First-principles data

formula, case, theory, remark, result
amorphous indium-gallium oxide (2:1 In:Ga), nearest metal to an H on metal at an O vacancy holding one H (charge -1; with two electrons trapped on metals), HSE06 on r2SCAN geometries, such values missed their lab check; a learned potential made the glass; most sites may ionize in a larger cell; some sites aren't minima in HSE06; some sites include a lasting rearrangement of the glass; most sites are probably less stable than at charge +1, mean absolute ⁷¹Ga quadrupolar coupling constant C_Q over 15 sites where that atom is Ga 16.1 MHz; smallest absolute ⁷¹Ga NQCC (C_Q) across 15 sites where that atom is Ga 8.0 MHz; greatest absolute value of e²qQ/h (C_Q) for ⁷¹Ga among 15 such sites occupied by gallium 35.5 MHz; 1σ width of the distribution of ⁷¹Ga quadrupolar coupling magnitudes C_Q over 15 sites where that atom is gallium 9.2 MHz; mean ⁷¹Ga quadrupolar coupling strength C_Q (magnitude) over 5 sites bonded to 3 O and 1 H 18.2 MHz; mean ⁷¹Ga quadrupolar coupling strength C_Q (magnitude) over 8 sites bonded to 4 O and 1 H 16.6 MHz
amorphous oxide with a metal composition of In:Ga:Zn = 1:3:2, metal with a share of the trapped electrons at an O vacancy holding one H (charge -1; with two electrons trapped on metals), LAK on r2SCAN geometries, such values missed their lab check; a learned potential made the glass; some sites may ionize in a larger cell; some sites aren't minima in HSE06; some sites include a lasting rearrangement of the glass; most sites are probably less stable than at charge +1, mean absolute ⁷¹Ga quadrupolar coupling constant C_Q over 22 sites where that atom is Ga 24.0 MHz; smallest absolute ⁷¹Ga NQCC (C_Q) across 22 sites where that atom is Ga 13.6 MHz; greatest absolute value of e²qQ/h (C_Q) for ⁷¹Ga among 22 such sites occupied by gallium 44.7 MHz; 1σ width of the distribution of ⁷¹Ga quadrupolar coupling magnitudes C_Q over 22 sites where that atom is gallium 7.3 MHz